{"compound": "LiSbF₆", "space_group": "R3̄", "method": "PBE", "calculated smallest direct gap [eV]": 4.058}
{"compound": "WMo3", "space_group": "C2/m", "system": "Immm order", "method": "TPSS", "remark": "doubtful: it includes the strain energy of another functional's geometry", "energy relative to the P2/m order [meV/atom]": -0.816}
{"compound": "4H-Ge", "space_group": "P6₃/mmc", "system": "applied [11̄00]–[0001] shear of +1.12%", "method": "PET-OMat-S (machine-learned potential)", "energy relative to the unstrained cell [meV/atom]": 0.317, "shear stress [GPa]": 0.388}
{"compound": "PtZrGe", "space_group": "F4̄3m", "method": "PBE", "lowest optical phonon at the zone centre (negative if imaginary) [cm⁻¹]": 179.8}
{"compound": "Sn₆Ni₃Co₃Mg", "space_group": "Cmm2", "method": "PBEsol", "volume [Å³ per atom]": 16}
{"compound": "HfZr2MoSi4", "space_group": "Pmmm", "system": "at 10 GPa", "method": "PBEsol", "volume [Å³ per atom]": 15}
{"compound": "SnAuCu₂", "space_group": "Fm3̄m", "system": "with the lattice vectors of Cu₂CoSn", "method": "r²SCAN", "remark": "doubtful", "mean distance to the nearest neighbour [Å]": 2.608, "mean distance from the Au site to its 8 nearest neighbours [Å]": 2.608}
{"compound": "AlMo₃", "space_group": "Immm", "system": "applied [010]–[001] shear of +4.5%", "method": "WC", "density of states within about 0.2 eV of the Fermi level [states/eV per atom]": 0.753, "mean Fermi velocity [10⁵ m/s]": 3.767, "energy relative to the unstrained cell [meV/atom]": 6.989, "shear stress [GPa]": 3.242}
{"compound": "ZnMg₂N₂", "space_group": "I4/mmm", "method": "PET-OMat-S (machine-learned potential)", "energy of formation [eV per atom]": -0.5}
{"compound": "PbCdSSe", "space_group": "R3m", "method": "PET-OMAD-S (machine-learned potential)", "volume [Å³ per atom]": 24}
{"compound": "GeSiO₄", "space_group": "P321", "system": "(0001)-plane biaxial strain: +2%", "method": "r²SCAN", "strain normal to the (0001) plane [%]": -0.521}
{"compound": "CsSbP2O8", "space_group": "P-3", "system": "+1.6% uniaxial strain along [0001], other dimensions held", "method": "MACE-MPA-0 (machine-learned potential)", "energy relative to the unstrained cell [meV/atom]": 0.638, "uniaxial stress, positive in tension [GPa]": 0.781}